We ran DFT-r2SCAN on Zr6PdPt in I4/mmm, no. 139 and found that its stiffness matrix element C11 is 183 GPa, its stiffness matrix element C12 is 99.9 GPa, its stiffness matrix element C13 is 98.8 GPa, its stiffness matrix element C33 is 134 GPa, its stiffness matrix element C44 is 69.7 GPa and its stiffness matrix element C66 is 58.6 GPa.
We ran DFT-r2SCAN on V4Mo3Cr in P4/mmm, no. 123 and found that its d ln μ/d ln V of the magnetic moment μ is 7.24 and its K is 192 GPa.
We ran DFT-r2SCAN on Y4CoGa12 in Im-3m, no. 229 and found that its shear modulus μ is 59.8 GPa, its modulus of elasticity is 146 GPa, its Poisson's ratio (μ) is 0.22, its ρ_calc is 6.73 g/cm³, its K is 86.7 GPa and its Ranganathan–Ostoja-Starzewski anisotropy index is 0.01.
When Rb2Tl3I5 in C2/m, no. 12 is calculated with r2SCAN+rVV10, the Vzz at the Rb nucleus is -0.34 ×10²¹ V/m², the electric field gradient asymmetry η at the rubidium nucleus is 0.73, the Rb quadrupolar coupling magnitude is 1.10 MHz and the highest Rb NQR frequency is 0.598 MHz.